{"formula": "β-Ga2O3", "sg": "C2/m", "case": "P on O's site, charge -1, at a 3-fold site of O, Cs symmetry", "xc": "RPBE at r2SCAN's lattice", "average distance between the defect P atom and 3 neighboring Ga atoms [Å]": 2.237}